Simulation summary

In-Ga-Zn oxide (amorphous, 4:2:3 metal atomic ratio), O atom (bonded to 2 In, 1 Ga and 1 Zn; 2.77 Å from the defect) at an O vacancy holding one H (charge +1; as H on metal; the missing O was bonded to 2 In and 2 Zn; nearest metals In at 2.0 Å, Zn at 2.2 Å, In at 2.3 Å, Zn at 2.6 Å and In at 3.4 Å) | LAK on r2SCAN geometries (remark: such values missed their lab check; a learned potential made the glass) | ¹⁷O quadrupole coupling constant (C_Q) 3.29 MHz
GaN (space group P63mc), Ti on Ga's site at the I1 stacking fault on (0001), charge +1 | PBEsol on r2SCAN geometries (remark: not checked against measurements) | dopant segregation energy at the site closest to the fault plane, taken from the side of the polar fault with the lower dopant energy, negative values meaning segregation is favored 0.038 eV | minimum segregation energy over sites near the planar fault, for the side of the polar fault on which the defect has the lower energy, negative if bound to the fault 0.007 eV
silicon nitride, primary Si recoil, β-Si3N4 structure, PKA coordinated by 4 N, 182-atom supercell, 0 K, recoil direction [0.23 0.03 -0.26 1], 60° from the direction to a bonded neighbor, impact parameter 1.2 Å with the N atom 3.4 Å ahead, single trajectory at a PKA energy of 35.7 eV | HSE06 on r2SCAN geometries (remark: not checked against measurements) | trajectory maximum of E_pot − E_pot(perfect crystal) 28.88 eV
gaseous B(iPr)Cl2, name: dichloro(isopropyl)borane | PBE0-D3(BJ)//ωB97X-D3(BJ) | IE_v 10.50 eV | adiabatic ionization potential 9.67 eV
polar orthorhombic (Pca21) Hf0.5Zr0.5O2 with Te on 12.5% of the cation sites, stress-free, one quasi-random Hf14Zr14Te4O64 cell | r2SCAN+rVV10 | mean strain-clamped static permittivity, electronic plus ionic 27.6 | static relative permittivity εr along the long axis a at constant strain 29.5 | static dielectric constant along b at fixed strain 28.0 | low-frequency dielectric constant along [001], the polar axis, at constant strain 25.2
reaction 19/6 NiAl(s) + NiCl2(g) → 5/6 Ni5Al3(s) + 1/3 [AlCl3]2(g) | optB88-vdW//rev-vdW-DF2 (remark: this method missed its lab check, putting depositions too far uphill) | ΔE_rxn (electronic) -3.54 eV | Gibbs free energy of reaction at 200 °C and 1 bar partial pressure of each gas -2.88 eV | Gibbs free energy of reaction at 300 °C and 1 bar partial pressure of each gas -2.75 eV | Gibbs free energy of reaction at 400 °C and 1 bar partial pressure of each gas -2.62 eV
Si(001)-(2×1)-H surface with the in-plane lattice strained −1.5% from its unstrained value, reaction GeH4(g) + H* → GeH3* + H2(g) (exchange with a surface group; the molecule's Ge atom gives one of its own H atoms to the leaving group, and takes the surface's) at a surface Si atom, cell cross-section 2.29 nm² parallel to the surface | transition-state theory on rev-vdW-DF2//r2SCAN+rVV10 (remark: not checked against measurements; a lower path may exist) | log10 of the rate in s⁻¹ per unoccupied site for gas-phase reactant at 1 Torr crossing the barrier at 400 °C -8.4 | log10 of the rate in s⁻¹ per unoccupied site for gas-phase reactant at 1 Torr crossing the barrier at 600 °C -5.3 | log10 of the rate in s⁻¹ per unoccupied site for gas-phase reactant at 1 Torr crossing the barrier at 800 °C -3.2 | log10 of the rate in s⁻¹ per unoccupied site for gas-phase reactant at 1 Torr crossing the barrier at 1000 °C -1.8
In-Ga-Zn oxide (amorphous, 1:1:4 metal atomic ratio), interstitial H (charge 0; as H on metal; nearest metals Zn at 1.7 Å, Zn at 2.0 Å, Zn at 3.0 Å, Zn at 3.2 Å and In at 3.3 Å) | HSE06 on r2SCAN geometries (remark: not checked against measurements; a learned potential made the glass; the structure isn't a minimum in HSE06; this form is never the stable one in HSE06) | standard deviation σ of the entire In, Ga and H hyperfine pattern in ESR 17.3 mT | root-mean-square width of the entire electron spin resonance spectrum arising from indium, gallium and hydrogen hyperfine interactions (neglecting the nucleus that broadens it most) 3.1 mT | unpaired-spin participation ratio relative to the cell size (about 160 atoms) 0.036
HF + SiH3(GeH3) → GeH3F + SiH4 (in water), undissociated species, c = 1 mol/L, pure H2O as implicit solvent only | ωB97M-V/SMD//B3LYP-D4 (remark: checked against only a few measurements; the continuum hydrates HF too weakly) | reaction Gibbs energy ΔrG at 25 °C -43.1 kJ mol⁻¹ | electronic energy of reaction -36.3 kJ mol⁻¹
sphalerite-type AlN with Ga occupying 50% of the cation sublattice, zero stress, one Al24Ga24N48 special quasirandom structure (SQS) | HSE06 on r2SCAN+rVV10 geometries (remark: not checked against measurements) | VBO vs. wurtzite phase, anion-site alignment -0.05 eV | LUMO level relative to the wurtzite phase's LUMO, aligned at the anions -0.20 eV
clean (001) surface of β-Mo2N, surface Mo atom (bonded to 3 N; 2.2 Å below the surface's top heavy atom; one of 16 alike) | RPBE ΔSCF on r2SCAN+rVV10 geometries (remark: its lab check passed, but had no case like this) | Mo 3d5/2 BE shift from the substrate signal -0.22 eV
the reaction Ta(CH3O)5(g) + 2 SiH3N(CH3)2(g) → TaSi2(s) + 2 CH3NCH2(g) + 5 CO(g) + 23/2 H2(g) | rev-vdW-DF2 (remark: this method missed its lab check, putting depositions too far uphill) | ΔE_rxn (electronic) 12.93 eV | Gibbs free energy of reaction at 200 °C and 1 bar partial pressure of each gas 1.19 eV | Gibbs free energy of reaction at 300 °C and 1 bar partial pressure of each gas -0.77 eV | Gibbs free energy of reaction at 400 °C and 1 bar partial pressure of each gas -2.74 eV
monoclinic hafnium dioxide, hafnium-site silicon | HSE06 | shortest Si–O separation, defect charge -1 1.66 Å | Δr(Si) from the lattice site, q = -1 0.61 Å | shortest Si–O separation, defect charge -2 1.77 Å | Δr(Si) from the lattice site, q = -2 0.47 Å
gaseous WO2F, at 10 Pa with 100 Pa N2 as the bath gas | unimolecular rate theory on ωB97M(2)//PBE0-D3(BJ) (remark: the same calculation in ωB97M-V missed its lab check on main-group rates) | log10 of the upper-bound overall first-order rate of one-step unimolecular decomposition in s⁻¹ at 100 °C -68.7 | log10 of the upper-bound overall first-order rate of one-step unimolecular decomposition in s⁻¹ at 200 °C -51.4 | log10 of the upper-bound overall first-order rate of one-step unimolecular decomposition in s⁻¹ at 300 °C -40.2 | log10 of the upper-bound overall first-order rate of one-step unimolecular decomposition in s⁻¹ at 400 °C -32.4
oxygen interstitial defect in amorphous In-Ga-Zn oxide of metal composition In:Ga:Zn = 1:4:1, site optimized at q = 0 to a peroxide unit, with Ga neighbors 1.95 and 2.09 Å from one O and 1.92 and 1.96 Å from the other | HSE06 (relaxed in HSE06) (remark: a learned potential made the glass; not checked against measurements, and a related check on crystals missed; the RPA puts such levels lower in energy; one site in one model) | (0/−2) level's depth below the conduction band minimum 1.51 eV
gaseous (tert-butylimido)tris(diethylamido)niobium (Nb(NtBu)(NEt2)3), N atom (bonded to C and Nb), isolated gas-phase molecule | r2SCAN+rVV10 | N–C bond length 1.44 Å | N–Nb bond length 1.77 Å
gaseous SiI(OMe)3, name: iodotrimethoxysilane | r2SCAN-D4//ωB97X-D3(BJ) (remark: not checked against measurements) | IE_v 9.12 eV | adiabatic ionization potential 8.80 eV
Ir-enriched APB on (1 0 0) with fault vector 1/2[1 -1 1] in CsCl-type IrAl | r2SCAN | excess volume per area (against the perfect crystal with as many atoms) 0.30 Å | minimum Al-Al distance 2.99 Å | minimum Al-Ir distance 2.52 Å | minimum Ir-Ir distance 2.89 Å
gaseous MoHCl2⁺, triplet, cation of: dichlorohydridomolybdenum | ωB97X-D3(BJ) | Hirshfeld charge of the molybdenum atom 0.88 e | Hirshfeld charge of the hydrogen atom -0.02 e | charge on each chlorine atom by Hirshfeld partitioning 0.07 e | net Hirshfeld spin population at the Mo site 1.91 | net Hirshfeld spin population at the H site 0.01 | Hirshfeld ρs per Cl atom 0.04
Ru/Ru(2 ML)/Cu(111) (single adatom, pseudomorphic film) | r2SCAN+rVV10 (remark: not checked against measurements; the adatom is partly embedded, or the surface buckles under it; probably depends on the cell's size; functionals disagree on its spin; the slab's magnetism may be an artefact; the added element's arrangement is assumed) | ΔE_hop, easy direction 0.421 eV
amorphous SiO2 terminated with free OH groups at 1.4 per nm², etch step (*O)2SiF2 + H2O(g) → (*O)SiF2(OH) + *OH (H2O breaking the Si-O back bond; once the site has reacted with 1 HF), fourfold-coordinated Si, initially 1.58/1.58 Å from its F neighbors and 1.59/1.60 Å from its O neighbors, 1.60 Å bond dissociates, 1.45 nm² simulation cell | transition-state theory on r2SCAN+rVV10 (remark: this method missed its lab check on barriers; one patch of a glass that a learned potential made; one site of one small amorphous model; the surface is metastable, as it has a lower form) | log10 of the forward rate per vacant site (s⁻¹) from the gas at a reactant partial pressure of 1 Torr and 25 °C -8.1 | log10 of the forward rate per vacant site (s⁻¹) from the gas at a reactant partial pressure of 1 Torr and 250 °C -3.8 | log10 of the forward rate per vacant site (s⁻¹) from the gas at a reactant partial pressure of 1 Torr and 600 °C -1.3 | log10 of the elementary-step rate constant in s⁻¹ from the adsorbed state at T = 25 °C -5.0 | log10 of the elementary-step rate constant in s⁻¹ from the adsorbed state at T = 250 °C 2.0 | log10 of the elementary-step rate constant in s⁻¹ from the adsorbed state at T = 600 °C 5.8
atomic C adsorbed on Si-terminated IrSi(011) (axes b < a < c) | rev-vdW-DF2 | Bader net charge Q_ads -1.60 e | Δφ on adsorption at 1.57 nm² per adsorbate 0.06 eV | harmonic ν_max of the adsorbate 751 cm⁻¹
ML GeS (structure type: SnS), in a form with no polar shift, on its own relaxed lattice | LDA (remark: not checked against measurements) | total-energy difference E − E(polar) 36.71 meV per 4-atom cell
isolated neutral P–W atom pair, lowest state found, impact parameter b = 0, vs. Ecm | scalar-relativistic CCSD(T) (remark: not checked against measurements; lacks spin-orbit coupling, which matters here; less sure, as one determinant describes the pair poorly) | minimum interatomic separation R_min in a collision at 100 eV 1.042 Å
molybdenum phosphide (space group P-6m2), phosphorus-site ruthenium | RPBE on r2SCAN geometries (remark: not checked against measurements) | E_sol(Ru), μ_Ru = E_bulk(Ru), μ_P = E_bulk(P) 4.24 eV
NH* → H* + N* on NH-precovered Mo(110) (7.1 NH/nm²), 1.12 nm² of surface per periodic cell | optB88-vdW//rev-vdW-DF2 (remark: the same calculation in rev-vdW-DF2 missed its lab check on clean surfaces' barriers; the layer has a lower arrangement that the search missed; the layer rearranges into a higher form than its reference, and a lower one may exist; the search may have missed a lower arrangement of the layer) | reverse reaction barrier with respect to separately adsorbed products 1.50 eV | transition-state energy relative to that on the clean surface, both referenced to the gas phase 0.47 eV
ruthenium metal (space group P63/mmc), (0001)[1-100] shear with a fixed superimposed hydrostatic pressure of 4 GPa, other stresses relaxed to their hydrostatic values, stress and strain in excess of the hydrostatic preload | r2SCAN | Ru–Ru distance for the most elongated Ru–Ru neighbor pair under 14% shear strain 2.928 Å | Ru–Ru distance for the most elongated Ru–Ru neighbor pair under 17.5% shear strain 3.106 Å
t-phase ZrO2 (space group P42/nmc) with 3.12 cation% Lu and 3.12 cation% Nb, zero stress, one Zr30LuNbO64 special quasirandom structure (SQS) | HSE06 (remark: not checked against measurements) | calculated E_gap (counting any defect levels) 5.10 eV
ZrCl4 adsorbed on Si-terminated ZrSi2(021) (axes c < a < b) | rev-vdW-DF2 (remark: this method missed its lab check) | adsorption energy, with more negative values meaning stronger binding -1.64 eV | formation energy with Zr(s), HCl(g) and H2(g) as reference states -7.15 eV
In-Ga-Zn oxide (amorphous, 2:3:1 metal atomic ratio), O atom (bonded to 1 In and 2 Ga at 1.84 to 2.07 Å), defect-free, melt-quenched sample 2 | r2SCAN (remark: such values missed their lab check; a learned potential made the glass) | ¹⁷O quadrupole coupling constant (C_Q) 5.63 MHz | η (EFG) 0.10
amorphous In-Ga-Zn oxide (In:Ga:Zn = 2:1:1), O atom (bonded to 2 In and 1 Ga; to 2 In and 1 Zn without the defect; 2.33 Å from the defect) at an O vacancy (charge +2; the missing O was bonded to 1 In and 2 Ga; nearest metals In at 2.1 Å, Ga at 2.6 Å, Ga at 2.7 Å, Zn at 3.2 Å and In at 3.3 Å) | LAK on r2SCAN geometries (remark: such values missed their lab check; a learned potential made the glass) | ¹⁷O quadrupole coupling constant (C_Q) 6.03 MHz
an isolated pair of neutral Cl and Ru atoms, lowest electronic state found | scalar-relativistic r2SCAN | energy of the next electron configuration found above the lowest at 1 Å separation 0.33 eV | energy of the next electron configuration found above the lowest at 1.2 Å separation 0.43 eV | energy of the next electron configuration found above the lowest at 1.3 Å separation 0.10 eV | energy of the next electron configuration found above the lowest at 1.4 Å separation 0.04 eV | energy of the next electron configuration found above the lowest at 1.5 Å separation 0.32 eV | energy of the next electron configuration found above the lowest at 1.6 Å separation 0.51 eV